Au5In2Sn2 in P-3m1, at 1 GPa
functional: BEEF-vdW
remark: doubtful
density of states within about 0.2 eV of the Fermi level: 0.350 states/eV per atom

K2LiGaF6 in Fm-3m, at 2.5 GPa
functional: HSE06
volume: 12.3 Å³/atom

tetragonal Bi2 Fe1 O6 Ru1 in No. 123, at 20 GPa
functional: r2SCAN
lattice constant a: 5.418 Å
lattice constant c: 3.793 Å
density: 10.01 g/cm³
mean distance to the nearest neighbour: 2.060 Å
shortest distance from Bi to its first shell of neighbours: 2.696 Å
longest distance from Bi to its first shell of neighbours: 2.709 Å

RuCo2Ni in Cm, +4.5% biaxial strain in the (010) plane
functional: PBEsol
volume: 11.9 Å³/atom

triclinic Br5 Cl1 Cs1 In1 Pb1 in No. 1
functional: mTASK
mean electron effective mass: 2.46 m_e

rhombohedral Cu1 Sc1 Se1 Te1 in No. 160
functional: PBEsol
bulk modulus: 57 GPa

orthorhombic Ag2 Ge1 S2 Te1 in No. 44
functional: r2SCAN
mean electron effective mass: 0.10 m_e

tetragonal perovskite SrSnO$_3$
functional: r²SCAN+D3(BJ)
calculated band gap: 2.59 eV
measured: SrSnO3 (perovskite, Pnma): optical gap = 4.06 eV